Calculated properties

| crystal | method | remark | Zn interstitial(cy) migration barrier along [13̄0] [eV] |
|---|---|---|---|
| diffusion of Zn along the fcc Cu Σ5 (310)[001] symmetric tilt GB | r2SCAN | this method missed its lab check; may depend on the cell's width | 0.78 |